* Ag1 Au1 P2 Sr2 [#51]: r²SCAN magnetic moment per atom 0.00 μB/atom
* H6 Rh2 Sr1 [#227]: r²SCAN magnetic moment per atom 0.00 μB/atom
* TiO2 [I-42d]: r²SCAN magnetic moment per atom 0.00 μB/atom
* Fe1 S2 Tl1 [#119]: r²SCAN magnetic moment per atom 0.00 μB/atom